formula & symmetry & system & theory & remark & result \\
\hline
Pb₄ZnSe₂Te₃ & R3m & - & HSE06 & doubtful: two programs disagree under PBEsol & cell parameter along the c axis 56.00 Å \\
SrIrSi & P4/nmm & - & LDA & doubtful: it relaxed to a cell whose proportions differ from the given one's by over 8% & V/N 22 Å³/atom \\
Cr₈N & Fm-3m & - & optB86b-vdW & - & DOS near E_F (about ±0.2 eV) 1.506 states/eV per atom \\
ordered Hf₀.₅Ti₀.₅S₀.₂₅Se₁.₇₅ & P3m1 & (0001) biaxial strain, ε = -1% & r²SCAN+D3(BJ) & - & out-of-plane strain normal to (0001) 0.516 % \\
Mo3Cu & P2/m & on the lattice of Mo3Ag & PBEsol & - & DOS near E_F (about ±0.2 eV) 0.831 states/eV per atom; average band velocity magnitude at E_F 3.593 10⁵ m/s \\
NiZn₂Si & I4/mmm & - & MACE-MPA-0 (machine-learned potential) & - & V/N 13 Å³/atom \\
FeNi₂Te₄ & C2/m & at 10 gigapascals & PBEsol & doubtful: the average over energy may be far from the value at the Fermi level itself, and can even change the other way & DOS near E_F (about ±0.2 eV) 0.746 states/eV per atom \\
Ga3AlNAs3 & Pm & - & LDA & without LO-TO splitting & highest optical phonon frequency at Γ 523 cm^-1 \\